When Ba4Mg3ZnAl2 [Cm] is calculated with DFT-HSE06, the density of states within about 0.4 eV of the Fermi level is 0.615 states/eV per atom, the highest zone-centre vibration of the computed cell is 267.3 cm⁻¹ and the energy of mixing from Ba2Zn2Al and Ba2Mg2Al in the Immm structure is 8.848 meV/atom. We ran DFT-HSE06 on RhPt2Zr2Y [I4mm, no. 107] and found that its density of states within about 0.4 eV of the Fermi level is 0.505 states/eV per atom. We ran DFT-PBEsol on ordered Ge0.5Si5.5C [R3m, no. 160] (uniaxial strain ∥ [0001]: -2.4%, transverse dimensions constant) and found that its density of states within about 0.4 eV of the Fermi level is 0.122 states/eV per atom, its energy relative to the unstrained cell is 7.921 meV/atom and its uniaxial stress, positive in tension is -6.219 GPa. When Cd3HgSb4As3P [R3m] is calculated with HISS, the density of states within about 0.4 eV of the Fermi level is 0.328 states/eV per atom and the energy of mixing from Cd3HgSb4As4 and Cd3HgSb4P4 in the R3m structure is 3.592 meV/atom. We ran optB86b-vdW on SnCuAg2S4 [Fmm2, no. 42] and found that its density of states within about 0.4 eV of the Fermi level is 0.490 states/eV per atom. We ran DFT (LDA) on ScTiZr6Cu4 [I4mm] (-2.4% biaxial strain in the (001) plane) and found that its density of states within about 0.4 eV of the Fermi level is 0.762 states/eV per atom. We ran r2SCAN+rVV10+SOC on ZnCuIr2 [P4mm, no. 99] and found that its density of states within about 0.4 eV of the Fermi level is 0.666 states/eV per atom. We ran DFT-HSE06 on RuMn [Pmma, no. 51] and found that its density of states within about 0.4 eV of the Fermi level is 0.768 states/eV per atom and its highest zone-centre vibration of the computed cell is 289.3 cm⁻¹. We ran PBEsol+U on Ag2CuPd3O6 [P2/m, no. 10] and found that its density of states within about 0.4 eV of the Fermi level is 0.430 states/eV per atom. When Co2LaSb2 [Fmmm, no. 69] is calculated with DFT (LDA), the density of states within about 0.4 eV of the Fermi level is 0.840 states/eV per atom, the spin polarisation near the Fermi level is -33.72 % and the largest spin moment on one atom is 0.779 μB. We ran LAK on AuMg3Zn2 [Amm2] and found that its density of states within about 0.4 eV of the Fermi level is 0.222 states/eV per atom. We ran DFT-PBEsol on In6Hg3Hf2La [C2/m, no. 12] and found that its density of states within about 0.4 eV of the Fermi level is 0.416 states/eV per atom, its shear modulus (Hill average) is 34.09 GPa, its Young's modulus (Hill average) is 89.43 GPa, its Poisson's ratio (Hill average) is 0.312, its longitudinal speed of sound in a polycrystal is 3.361 km/s and its transverse speed of sound in a polycrystal is 1.758 km/s. We ran DFT-PBEsol on SnLa6SiC2 [Fm-3m, no. 225] and found that its density of states within about 0.4 eV of the Fermi level is 0.576 states/eV per atom, its shear modulus (Hill average) is 41.39 GPa, its Young's modulus (Hill average) is 102.8 GPa, its elastic constant C11 is 137.5 GPa, its elastic constant C12 is 30.65 GPa and its elastic constant C44 is 34.85 GPa. We ran DFT-PBEsol on Y2Sc [Cmcm] (on the lattice of La2Sc) and found that its density of states within about 0.4 eV of the Fermi level is 1.814 states/eV per atom, its Drude plasma energy (mean over directions) is 3.281 eV and its resistivity times mean free path, ρλ (mean over directions) is 11.46 10⁻¹⁶ Ω m². When PdMn [P4/mmm, no. 123] is calculated with DFT-r2SCAN, the density of states within about 0.4 eV of the Fermi level is 0.409 states/eV per atom and the largest spin moment on one atom is 4.279 μB. Experimentally, PdMn (CuAuI type, P4/mmm) has an ordered moment of 4.4 μB (for Mn, 298 K, neutron diffraction). When Zn2Hg3Mg3O8 [P4mm, no. 99] is calculated with DFT (LDA), the density of states within about 0.4 eV of the Fermi level is 0.081 states/eV per atom. We ran WC on Ru3Zr2Hf [P4/mmm, no. 123] and found that its density of states within about 0.4 eV of the Fermi level is 0.358 states/eV per atom. When Ir2CoV3 [C2/m, no. 12] is calculated with DFT (LDA), the density of states within about 0.4 eV of the Fermi level is 1.149 states/eV per atom. We ran DFT-HSE06 on MoVSi4C6 [P3m1, no. 156] and found that its density of states within about 0.4 eV of the Fermi level is 0.206 states/eV per atom, its shear modulus (Hill average) is 140.0 GPa, its Young's modulus (Hill average) is 349.2 GPa, its elastic constant C11 is 464.8 GPa, its elastic constant C12 is 137.6 GPa and its elastic constant C13 is 96.54 GPa. We ran BEEF-vdW on Cr4Ti4C3N [I4mm, no. 107] and found that its density of states within about 0.4 eV of the Fermi level is 0.436 states/eV per atom. We ran PBEsol+D3(BJ) on In2AlMgSr2 [P1, no. 1] and found that its density of states within about 0.4 eV of the Fermi level is 0.461 states/eV per atom. We ran DFT (LDA) on SnAg3 [Pm-3m, no. 221] and found that its density of states within about 0.4 eV of the Fermi level is 0.317 states/eV per atom. We ran DFT-HSE06 on Al2In2NSb3 [Pmm2, no. 25] and found that its density of states within about 0.4 eV of the Fermi level is 0.107 states/eV per atom. We ran DFT-r2SCAN on YSr3Si4 [Cm, no. 8] and found that its density of states within about 0.4 eV of the Fermi level is 0.508 states/eV per atom and its energy of mixing from YSi and SrSi in the Cmcm structure is 76.96 meV/atom.